DFT results

According to MACE-MPA-0 (machine-learned potential), MgNi4S6 (R-3) has an average volume per atom of 15.0 Å³/atom.
According to SevenNet-l3i5 (machine-learned potential), Ta3CN2 (Cm) has an average volume per atom of 11.1 Å³/atom.